First-principles data

| Formula | Symmetry | Case | Functional | Result |
|---|---|---|---|---|
| Co2 Ge2 Sc1 Zn1 | P-3m1 | point defect Ga_Zn, sublattice concentration 1/6 | DFT-HSE06 | electronic DOS in a window of about ±0.4 eV centered on the Fermi energy 0.419 states/eV per atom |
| Ga2 Pd7 Sc1 | I4/mmm | (100) facet, film thickness 6.0 Å | DFT-HSE06 | electronic DOS in a window of about ±0.2 eV centered on the Fermi energy 0.285 states/eV per atom |